Compound  Case  Theory  Remark  Result
diamond (carbon)  Au_C center, charge 0, spin 3/2, about Td symmetry, nucleus: C with 4 C at 1.52 to 1.54 Å, 5.07 Å from the atom with the most spin, mean of 12 alike  HSE  -  A_iso(¹³C) 2.02 MHz; ¹³C anisotropic hyperfine parameter b (A∥ = a + 2b) 0.43 MHz; integrated spin magnetization in the atom's Voronoi volume 0.007 electrons; l = 0 projected spin population in the atom's PAW sphere 0.001 electrons; spin-up minus spin-down p occupation in the atom's PAW sphere 0.005 electrons
4H-carborundum  Rhᵢ center, 4H polytype, charge +1, spin 1, about C3v symmetry, nucleus: C with 4 Si at 1.85 to 2.04 Å and 1 Rh at 2.19 Å, 2.19 Å from the atom with the most spin, mean of 3 alike  r2SCAN on HSE06 geometries  the ground state is unsure; in a test radical the isotropic part was over 25% off the all-electron value  A_iso(¹³C) 16.8 MHz; ¹³C anisotropic hyperfine parameter b (A∥ = a + 2b) 3.01 MHz